{"compound": "AlCLuO", "space_group": "P-3m1", "method": "DFT-HSE06", "theoretical smallest direct gap [eV]": 2.33}
{"compound": "barium iron niobate", "space_group": "P4/mmm", "method": "DFT-HSE06", "theoretical smallest direct gap [eV]": 2.07}
{"compound": "bismuth tellurobromide", "space_group": "P3m1", "method": "DFT-HSE06", "theoretical smallest direct gap [eV]": 1.72, "measured": "smallest direct gap 0.59 eV (absorption edge)"}
{"compound": "bromine trichloride", "space_group": "R-3", "method": "r2SCAN+rVV10", "theoretical smallest direct gap [eV]": 2.34}